Relaxed structures from a DFT study of interstitial H near the interface of SiO2 on Si0.75Ge0.25(001) strained to Si

They can include metastable forms and reference structures, such as a clean host or a free molecule. Learned potentials proposed many of the starting structures, and made any amorphous part.

A periodic cell (Ge40H13O138Si226, charge -1), relaxed in HSE06:
417
Lattice="10.8886 10.8886 0 -10.8886 10.8886 0 0.5327 0.1803 30.2467" pbc="T T T"
O -8.065 8.192 0.169
O 2.826 8.192 0.178
O -2.555 2.711 0.278
O -2.559 13.596 0.269
Si 1.67 7.099 0.622
Si -6.944 9.312 0.643
Si 4.419 15.011 0.641
Si 1.666 17.985 0.607
Si 3.941 9.315 0.654
Si -9.593 12.156 0.725
Si 1.291 12.158 0.717
Si -6.469 15.007 0.659
Si -3.421 7.374 0.785
Si -1.731 9.108 0.76
Si -3.633 12.451 0.777
Si 7.258 12.457 0.786
Si -1.443 14.665 0.848
Si -3.423 18.265 0.779
Si -1.73 19.998 0.755
Si -1.436 3.778 0.858
Si 2.832 5.419 1.867
Si 2.83 16.307 1.855
Si -2.56 5.519 1.991
Si -5.297 8.199 1.953
Si 0.102 8.203 1.982
Si 5.592 8.2 1.954
Si -8.057 10.914 1.987
Si 2.823 10.916 1.987
Si -2.563 16.407 1.982
Si 0.101 19.089 1.974
Si -2.585 10.849 2.106
Si 8.303 10.848 2.107
Si -5.201 13.648 2.068
Si 5.683 13.655 2.063
Si 0.066 2.604 2.186
Si 0.062 13.495 2.175
Si 1.518 4.066 3.323
Si -6.677 6.776 3.264
Si 4.215 6.78 3.271
Si -6.671 12.288 3.331
Si 4.214 12.287 3.323
Si 1.515 14.953 3.312
Si -3.888 4.145 3.405
Si -1.18 6.805 3.384
Si -9.412 9.544 3.351
Si -4.024 9.548 3.41
Si 1.477 9.547 3.357
Si 6.863 9.547 3.41
Si -3.885 15.034 3.403
Si -1.184 17.692 3.376
Si -1.263 12.172 3.519
Si 9.623 12.169 3.523
Si -8.014 8.164 4.66
Si -2.583 8.185 4.715
Si 2.878 8.169 4.666
Si -8.006 13.643 4.72
Si 2.875 13.637 4.709
Ge -5.345 16.337 4.748
Ge 0.15 16.294 4.748
Ge 5.539 16.336 4.747
Si -2.587 19.069 4.712
Si -2.575 2.751 4.783
Ge 0.153 5.408 4.759
Ge 0.133 10.825 4.843
Ge -5.37 10.91 4.786
Ge 5.513 10.909 4.782
Si -2.571 13.643 4.781
Ge 0.131 21.706 4.84
Ge -3.938 6.837 6.146
Ge 1.544 6.826 6.135
Si -6.725 9.498 6.13
Si 4.165 9.5 6.139
Si 4.191 14.955 6.139
Ge 1.537 17.709 6.126
Si -1.218 4.057 6.17
Si -1.268 9.479 6.186
Ge -9.366 12.278 6.154
Ge -3.951 12.296 6.174
Ge 1.524 12.28 6.162
Ge 6.93 12.29 6.173
Si -1.217 14.948 6.17
Si -6.688 14.967 6.153
Ge -3.939 17.725 6.152
Si -1.275 20.36 6.182
Si -2.574 5.424 7.515
Si 2.881 5.441 7.543
Si -5.344 8.194 7.521
Si 0.122 8.155 7.527
Si 5.547 8.195 7.532
Si -8.035 10.862 7.525
Si -2.586 10.883 7.54
Si 2.858 10.865 7.537
Si 8.293 10.874 7.538
Si -5.334 13.646 7.545
Si 5.542 13.641 7.537
Si -2.574 16.31 7.52
Si 2.869 16.31 7.526
Si 0.112 19.032 7.52
Si 0.125 2.724 7.554
Si 0.125 13.621 7.558
Si 1.521 4.064 8.882
Si -1.23 6.793 8.869
Si 4.208 6.83 8.909
Si -3.965 9.535 8.88
Si 1.49 9.505 8.886
Si 6.923 9.529 8.896
Si -6.698 12.266 8.854
Si -1.252 12.266 8.908
Si 4.194 12.265 8.872
Si 9.632 12.252 8.897
Si -3.931 14.967 8.894
Si 1.51 14.958 8.897
Si 6.947 14.963 8.872
Si -1.236 17.677 8.878
Si 4.203 17.695 8.872
Si 1.479 20.387 8.863
Si -2.59 8.162 10.205
Si -2.588 19.045 10.222
Si 2.84 19.041 10.228
Ge 0.13 5.411 10.258
Si 2.856 8.193 10.286
Ge -5.355 10.912 10.255
Ge 0.116 10.869 10.275
Ge 5.544 10.915 10.28
Si -8.005 13.615 10.253
Si -2.593 13.63 10.297
Si 2.881 13.621 10.261
Si 8.281 13.625 10.263
Ge -5.306 16.325 10.286
Ge 0.118 16.305 10.284
Ge 5.577 16.324 10.263
Ge 0.102 21.734 10.263
Si -1.251 4.061 11.641
Si -6.725 9.509 11.594
Si -1.289 9.488 11.616
Ge -9.358 12.237 11.637
Si -1.281 20.354 11.638
Ge -3.914 6.828 11.669
Ge 1.526 6.78 11.69
Si 4.176 9.566 11.683
Ge -4.011 12.312 11.713
Ge 1.538 12.254 11.675
Ge 6.922 12.295 11.723
Si -6.667 14.943 11.672
Si -1.245 14.96 11.702
Si 4.22 14.955 11.665
Ge -3.91 17.717 11.697
Ge 1.507 17.702 11.698
Si 0.096 2.688 12.963
Si 0.051 8.133 12.981
Si -5.345 8.226 12.964
Si 5.566 8.238 13.005
Si -8.07 10.774 13.018
Si -2.666 10.817 12.973
Si 8.287 10.83 13.007
Si 0.147 13.609 13.03
Si 0.062 19.038 13.048
Si -2.553 5.428 13.051
Si 2.922 5.392 13.077
Si 2.865 10.9 13.135
Si 5.528 13.674 13.137
Si -2.574 16.312 13.11
Si 2.92 16.311 13.051
Si -5.399 13.652 13.176
Si -1.287 12.185 14.227
Si 1.482 3.997 14.313
Si 1.417 9.441 14.319
Si 9.743 12.102 14.287
Si -1.262 6.834 14.434
Si 4.272 6.883 14.37
Si -4.027 9.52 14.401
Si 6.926 9.526 14.417
Si -6.777 12.138 14.401
Si 1.56 14.936 14.387
Si 6.983 15.014 14.449
Si 4.258 17.776 14.35
Si 1.349 20.431 14.393
Si -3.962 15.043 14.519
Si -1.248 17.704 14.483
Si 4.194 12.305 14.552
Si -0.012 10.766 15.58
Si 8.407 13.511 15.573
Si 2.738 2.59 15.74
Ge 0.2 5.439 15.687
Si 2.824 8.17 15.696
Si -2.525 13.554 15.659
Si 2.788 19.067 15.655
Si 0.346 0.228 15.788
Ge -5.108 5.736 15.808
Si -2.644 8.219 15.784
Si 8.391 8.322 15.817
Ge 0.212 16.307 15.78
Ge 5.827 5.862 15.887
Ge -5.344 10.907 15.864
Ge 5.629 10.929 15.885
Si 3.018 13.853 15.931
O -6.863 14.399 16.196
O 1.051 11.774 16.311
Si -0.926 3.749 16.856
Si -0.821 14.52 16.936
Si 9.619 9.911 17.01
Si 1.784 6.567 17.05
Si -6.95 9.605 17.077
Si 3.998 9.632 17.073
Si -1.526 9.786 17.068
Si -3.639 12.096 17.094
Si 7.374 12.083 17.099
Si 4.219 15.485 17.052
Si 1.834 17.47 17.081
O 2.125 2.281 17.231
Si 4.308 4.739 17.195
Si 0.794 12.914 17.431
O 2.304 13.519 17.428
Ge -3.969 7.177 17.495
Ge 7.035 7.291 17.507
O 2.94 5.537 17.592
O -2.577 10.941 17.61
O 8.46 10.96 17.584
O 3.046 16.498 17.605
H -7.886 10.545 17.755
H 3.061 10.558 17.765
Si 0.771 2.708 18.023
H -1.622 4.366 17.988
O 1.043 7.221 18.344
H -1.271 14.899 18.287
O 5.029 14.871 18.325
O -0.792 19.911 18.335
O -0.942 8.995 18.385
O -4.157 13.004 18.353
O 6.871 12.956 18.387
O 1.136 18.099 18.407
O -5.869 15.081 18.538
Si -5.575 8.569 18.609
Si 5.37 8.602 18.613
O 0.299 12.153 18.771
O 0.176 1.446 18.881
H 1.195 3.758 18.979
Si -0.278 7.708 19.123
Si 6.321 14.296 19.095
Si -4.561 14.358 19.141
O -1.276 17.355 19.148
Si -0.225 18.604 19.103
O -1.322 6.466 19.224
O -3.308 15.395 19.198
O -3.384 4.508 19.253
Si -2.897 6.059 19.407
Si -2.845 16.957 19.383
O -4.981 9.859 19.46
O 5.918 9.881 19.507
O 4.755 7.547 19.726
O -6.142 7.542 19.769
Si 0.021 12.163 20.354
Si -0.064 1.262 20.456
O 0.199 8.193 20.591
O -5.012 13.946 20.623
O 5.813 13.928 20.568
O 0.149 19.027 20.62
O -1.565 12.084 20.726
O 9.237 12.059 20.814
O 0.642 13.53 20.914
O 0.62 21.648 20.931
O -3.142 6.393 20.994
Si -5.251 10.403 20.963
Si 5.586 10.39 21.009
O 0.707 10.823 20.968
O -3.08 17.251 20.983
O -6.242 11.667 21.058
O 4.593 11.656 21.081
O 0.594 2.525 21.191
O -7.646 13.832 21.238
O 3.235 13.868 21.244
Si 4.549 7.637 21.331
Si -6.329 7.675 21.374
Si -6.175 13.228 21.475
Si 4.685 13.224 21.465
Si 0.066 9.464 21.573
O -3.841 10.875 21.567
Si -0.005 20.308 21.58
O 3.039 7.18 21.674
O 6.97 10.844 21.686
O 1.581 15.874 21.653
O 3.038 18.167 21.735
O 1.569 4.895 21.763
O -5.951 9.196 21.794
O 4.858 9.165 21.786
O -1.516 9.715 21.828
O 9.3 9.66 21.848
Si -2.289 11.134 21.831
Si 1.766 14.256 21.803
Si 1.804 3.282 21.919
Si 8.536 11.083 21.903
O 5.545 6.668 22.145
O -5.374 6.682 22.209
Si -3.873 6.138 22.417
Si -3.846 17.02 22.394
Si 2.341 6.046 22.587
Si 2.321 16.983 22.565
O -3.902 4.573 22.856
O -3.887 15.463 22.862
O 0.799 9.168 22.973
O 5.196 13.446 22.986
O -5.691 13.454 23.006
O 0.74 20.054 22.983
O -2.142 11.819 23.279
O 1.513 13.727 23.305
O 1.72 2.753 23.437
O 3.508 5.269 23.391
O 8.74 11.749 23.352
O 3.459 16.155 23.362
O -3.19 6.973 23.627
O -3.191 17.87 23.611
O 1.376 6.725 23.681
O 1.334 17.608 23.671
Si -4.669 14.409 23.821
Si 6.203 14.405 23.812
H 1.968 14.137 24.044
H 2.173 3.219 24.143
Si 0.674 8.092 24.164
Si 0.648 18.978 24.175
O -0.861 7.768 24.463
O -0.876 18.649 24.511
O -3.662 13.456 24.644
O 7.214 13.461 24.64
Si -2.788 12.1 24.72
Si 8.076 12.1 24.766
Si 3.959 5.129 24.92
Si -2.289 7.245 24.94
O -5.512 15.26 24.914
O 5.341 15.256 24.888
Si 3.923 16.016 24.888
Si -2.317 18.13 24.945
O -3.7 10.822 25.166
O 7.145 10.844 25.227
O 1.354 8.673 25.491
O 1.356 19.559 25.486
O 2.789 4.221 25.59
O 4.08 6.58 25.595
O 2.753 15.107 25.556
O 4.059 17.467 25.567
O -1.559 12.345 25.739
O -2.125 5.852 25.763
O 9.302 12.364 25.783
O -2.173 16.731 25.763
O -2.911 8.397 25.905
O 7.942 8.395 25.903
O -5.433 8.829 25.965
O 5.428 8.847 26.009
H -8.057 10.633 26.089
H 2.845 10.616 26.115
Si -3.998 9.573 26.162
Si 6.871 9.574 26.197
O 0.761 2.717 26.412
O 0.763 13.588 26.403
Si -8.748 9.467 26.649
Si -6.347 7.672 26.656
Si 4.536 7.672 26.694
Si 2.136 9.456 26.664
Si -0.731 2.264 26.892
Si 2.038 3.587 26.872
Si -0.733 13.138 26.869
Si 2.038 14.469 26.854
O -1.522 3.643 27.236
Si -1.907 5.221 27.236
O -1.531 14.514 27.206
Si -1.921 16.092 27.227
O -7.648 8.421 27.262
O 3.218 8.399 27.291
O -7.778 13.527 27.612
O 3.126 13.528 27.583
O -3.971 10.203 27.66
O 6.926 10.18 27.703
O 5.309 15.048 27.661
O -5.6 15.056 27.679
O 1.622 4.806 27.833
O -5.509 6.842 27.778
O 5.386 6.847 27.81
O 1.075 9.973 27.773
O 1.622 15.68 27.825
O 1.088 20.867 27.771
O -0.706 16.925 27.932
O -3.287 5.4 28.048
O -0.704 6.056 27.957
O 5.37 12.346 27.996
O -5.526 12.353 28.002
O -0.532 1.208 28.112
O -0.552 12.086 28.094
O -3.288 16.263 28.063
Si -6.324 13.728 28.279
Si 4.575 13.726 28.261
Si 6.023 16.35 28.336
Si -4.866 16.347 28.356
Si -4.737 11.137 28.738
Si 0.581 5.55 28.812
Si 0.126 10.783 28.798
Si 11.029 10.784 28.802
Si 6.152 11.137 28.753
Si 0.577 16.43 28.796
O -0.969 9.761 29.428
O 9.929 9.762 29.424
O 1.391 6.74 29.538
O 1.386 17.623 29.523
H -3.166 7.313 29.598
O -5.78 10.207 29.555
O 5.099 10.221 29.57
H -3.17 18.207 29.592
O -3.67 11.837 29.716
O 7.218 11.847 29.725
O 4.415 14.036 29.842
O 0.026 4.476 29.871
O -6.476 14.034 29.861
O 0.017 15.361 29.857
O 5.781 16.261 29.94
H 2.38 2.393 30.003
H 2.387 13.279 29.996
O -5.102 16.255 29.961
O -9.914 11.243 30.101
O 0.962 11.254 30.092
